Calculated properties

[r2SCAN+rVV10] HfAsTe (Immm): density = 9.50 g/cm³, energy above competing phases = 1 meV/atom, cohesive energy = 5.01 eV/atom, states at Fermi level = 0.11 per eV per atom
[DFT-r2SCAN] Sc2TiN3 (scandium titanium nitride) (I4/mmm): least plasma energy over polarisations = 4.96 eV, ratio of the second-greatest to the greatest of the three principal plasma energies = 1, share of sunlight that a flat surface absorbs = 55 %, transmittance of daylight through a film 10 nm thick = 70 %, plasmonic quality −ε1/ε2 at 633 nm = 0.00, reflectance at 633 nm = 12 %